DFT results

formula, system, method, remark, "TS Si···O distance, shorter reacting contact [Å]", longer of the two reacting Si-O distances at the TS [Å], d(Mo–O) of the reacting pair at the TS [Å]
amorphous Al2O3 with 7.2 OH per nm², "reaction O-[C3H9Si]* + MoO2Cl2 → O-MoOCl2(O[C3H9Si])* at a full inhibitor layer of (diethylamino)trimethylsilane (bound by SiMe3(NEt2) + H* → SiC3H9* + C4H11N; 2.7 per nm²), 1.11 nm² cell", r2SCAN+rVV10, one patch of a glass that a learned potential made; the slab has a lower form, 1.90, 1.95, 2.08